Simulation summary

| crystal | symmetry | case | functional | remark | ΔE_f [eV/atom] | experimental value |
|---|---|---|---|---|---|---|
| ordered Zr₀.₇₅Ti₀.₂₅Se₂ | I4̄2m | - | MACE-MPA-0 (machine-learned potential) | - | -1.02 | - |
| BiPSeTe₂ | R3m | - | PET-MAD-S 1.6+D3(BJ) (machine-learned potential) | - | -0.07 | - |
| indium oxide | P4̄m2 | - | r²SCAN+D4 | - | -1.50 | In2O3 (Ia-3): formation enthalpy = -222.47 kcal/mol (298 K) |
| ordered Sn₀.₇₅Si₀.₂₅Te₂ | P3̄m1 | - | PET-OMat-S (machine-learned potential) | doubtful: it includes the strain energy of another functional's geometry | -0.05 | - |
| TlInPAs | Pmm2 | - | PBE | - | -0.03 | - |
| Nb₃MoSe₆Te₂ | Pm | - | rev-vdW-DF2 | - | -0.71 | - |
| CaZn₃Se₄ | Amm2 | - | MACE-MPA-0 (machine-learned potential) | - | -0.89 | - |
| CuAu-ordered GaAlN2 | P-4m2 | - | MACE-MPA-0 (machine-learned potential) | - | -0.99 | - |
| BiSbS₃ | C2/m | - | TPSS | doubtful: it includes the strain energy of another functional's geometry | -0.28 | - |
| ordered In₀.₈Al₀.₂N | R3̄m | - | optB88-vdW | doubtful: it includes the strain energy of another functional's geometry | -0.20 | - |
| In6CS | P-6m2 | - | PBEsol | doubtful: it includes the strain energy of another functional's geometry | 0.51 | - |
| TaVSe5 | I4mm | - | PBE | - | -0.23 | - |
| SiGe5N8 | Pm | - | PBE | - | -0.20 | - |
| NaSnP | P63mc | - | PET-OMAD-S (machine-learned potential) | - | -0.31 | - |
| FeAs | P63/mmc | started as wurtzite | PET-OMat-S (machine-learned potential) | not the ground state | 0.19 | FeAs (westerveldite, Pnma): formation enthalpy = -43.51 kJ/mol (298.15 K) |
| ordered In₀.₅Ga₀.₅Se | R3m | - | optB88-vdW | - | -0.57 | - |
| CoPt₂Ni₃Si₆ | P4mm | - | PW91 | doubtful: it includes the strain energy of another functional's geometry | -0.42 | - |
| In2Ga3As5 | R3m | - | PBEsol | - | -0.24 | - |
| BiSbSeTe2 | C2/m | C2/m order with 56% unlike pairs | revPBE | doubtful: it includes the strain energy of another functional's geometry | -0.20 | - |
| ordered Mg₀.₅Zn₀.₅S₀.₇₅Se₀.₂₅ | P1 | P1 order with 67% unlike pairs | PBE | doubtful: it relaxed to a cell whose proportions differ from the given one's by over 8% | -1.07 | - |
| Ga4O4TeSe | Cmmm | - | LAK | doubtful: it includes the strain energy of another functional's geometry | -1.00 | - |
| Co₃NiGeSi₃ | R3 | - | SevenNet-l3i5 (machine-learned potential) | - | -0.50 | - |
| AgY₃S₃TeSe | P6̄ | - | PBEsol | - | -1.15 | - |
| Sn₄C₃Ge | P6₃mc | - | rev-vdW-DF2 | - | 0.75 | - |